First-principles data

With ωB97M-V/SMD//B3LYP-D4, we obtain for the fourth transition state in the aqueous cleavage of the Si-N bond of Si(NH2)F2-NHSiH3 (a cluster model of silicon nitride) by F⁻ with NH4⁺ (3 further explicit waters, etchant at 1 mol/L, its parts already together, associative path; at this point: H transfer) a Wiberg bond order (WBO) of the silicon–nitrogen bond to the leaving group of 0.54, a partial charge on the central Si from IAO population analysis of 1.90 e and an IAO charge on the leaving N of -1.05 e.

Calculations on an In atom (bonded to 5 O; 2.93 Å from the defect) at an O vacancy holding two H (charge +2; as one H on metal and a hydroxyl; the missing O was bonded to 3 In and 1 Zn; nearest metals Zn at 1.8 Å, In at 2.2 Å, In at 2.3 Å, In at 2.8 Å and In at 3.0 Å) in amorphous ternary oxide containing indium and zinc in a mole ratio of 1 to 1 with r²SCAN (remark: such values missed their lab check, which had only other elements; a learned potential made the glass) yield a C_Q (e²qQ/h) of ¹¹⁵In of -77 MHz and a quadrupolar asymmetry parameter ηQ of 0.89.

With r2SCAN+rVV10, we obtain for a supported Nb_4 cluster on bare TiC(100) (non-reacted adsorption configuration) (remark: this method missed its lab check; the heaped form may be barely stable, or a saddle) an energy of the heaped or upright form relative to the flat-lying form of 2.81 eV.

With r2SCAN+rVV10, we obtain for palladium cluster (n = 3) on a monolayer MoTe2 support (lowest-energy 2D structure, lying flat) a closest Pd···Pd contact within the cluster of 2.91 Å, a nearest-neighbor distance to a surface Te atom of 2.51 Å, a total Bader charge of the cluster of -0.47 e, a total Hirshfeld spin moment of the cluster of 0.0 μ_B and an adhesion energy of the cluster to the support, without cluster relaxation energy (positive = attractive) of 5.80 eV.

Calculations on the band of the N-C stretch of C bonded to two C and N (mixed with the C-C stretch of CH bonded to two C; one mode per cell) at the reacting site after the step aniline → NHPh* + H* (aniline dissociates at a bond to H) on bare Cu(111) surface (cell covering 0.9 square nanometres) with r2SCAN+rVV10 (remark: the product may have lower forms) yield a mean length of the bonds involved in the stretch of 1.404 Å, a bond-parallel Cartesian force constant k∥ between the two bonded atoms of 23.3 eV/Å² and a weight of the assigned motion in the band of 51 %.

Calculations on a Cl atom (bonded to Ta; Cl-Ta 2.22 Å) of intact adsorbed TaCl5 on clean β-Si3N4(0001) slab (θ = 0.67 nm⁻²) with r2SCAN on r2SCAN+rVV10 geometries (remark: the surface is metastable, as it has a lower form; partly dissociated, with a bond stretched by over 18%) yield a ground-state Bader charge of Cl of -0.40 e.

With HSE06 on r2SCAN geometries, we obtain for an O atom (bonded to 3 In and 1 Zn; 2.74 Å from the defect) at an O vacancy holding one H (charge -1; as H on metal; the missing O was bonded to 4 Zn; nearest metals Zn at 1.6 Å, Zn at 1.6 Å, Zn at 1.8 Å, Zn at 2.1 Å and Zn at 3.3 Å) in amorphous In-Zn oxide (In:Zn = 1:2) (remark: such values missed their lab check; a learned potential made the glass; it may ionize in a larger cell; metals trap two of the electrons, and in HSE06 such forms are almost never as stable as charge +1) a ¹⁷O quadrupolar coupling constant C_Q of -2.36 MHz.

Calculations on the Pt_Si defect in zinc-blende Ge0.5Si0.5 (ordered model, charge q = 0) with PBEsol (partly with r2SCAN force constants) + T-matrix (remark: not checked against measurements; rough, as its electronic state depends on the k-points; the real, disordered material conducts heat much less well; rough, as an atom is too loosely held to be harmonic; the force constants are rough) yield a first (lowest) phonon-scattering resonance frequency, from phase shifts, whether sharp or broad of 0.20 THz.

Calculations on an O atom (bonded to 2 Ge at 1.74 to 1.80 Å with an angle of 167°; 1.8 Å from the defect's centre; 0.5 Å into the Ge from the interface) at a Ge dangling bond (backed by two Ge and one O) (charge -1; 0.3 Å into the Ge from the interface) in a stack of GeO2/Ge(001) stack with r2SCAN ΔSCF on HSE06 geometries (remark: atoms' shifts narrowly missed their lab check; one small model of the interface; includes this model's interface dipole) yield an O 1s CLS vs. mean BE inside defect-free a-GeO2 of -2.09 eV.

Calculations on the Sr_Pb defect in rock-salt PbS with HSE06 (remark: this method missed its lab check) yield a stable dopant charge state q (the only one) of 0.00 e.

Calculations on the reaction Pt(CH3)2(cod)* + O* → Pt(CH2)(CH3)(cod)* + OH* on Pt(111) (cod: 1,5-cyclooctadiene) with harmonic transition-state theory on rev-vdW-DF2 (remark: this method missed its lab check on barriers; a lower path, on which other bonds change too, may exist; a much lower path may exist) yield a log10 of the site-normalized forward rate constant in s⁻¹ at unit coverages, 200 °C of -2.8, a log10 of the site-normalized forward rate constant in s⁻¹ at unit coverages, 300 °C of 0.0 and a log10 of the site-normalized forward rate constant in s⁻¹ at unit coverages, 400 °C of 1.9.

With r2SCAN+rVV10, we obtain for polar orthorhombic (Pca21) Hf0.5Zr0.5O2 with Al on 3.12% of the cation sites and P on 3.12% of the cation sites (stress-free, one quasi-random Hf15Zr15AlPO64 cell) a cell volume per cation of 33.59 Å^3 and a mean displacement of the anions along the polar axis from the cubic fluorite positions of 0.242 Å.